Computed values

compound	space group	case	functional	remark	computed largest Eg near the Fermi energy [eV]
O6Pb2ScTa	Amm2	Cu_Pb defect, 1 in every 8 substituted	r2SCANh	doubtful	2.363